Computed values

Task: estimate the DFT (PBEsol) result for tetragonal Ag1 Al4 Ni3 (110) in P4/mmm, tetragonal (6.1-Å-thick slab).
Answer: surface energy per unit area 1.59 J m⁻²

Task: estimate the MACE-MPA-0 (machine-learned potential) result for monoclinic Cu5 Ni1 (100) in C2/m, monoclinic (15.0-Å-thick slab).
Answer: surface energy per unit area 1.58 J m⁻²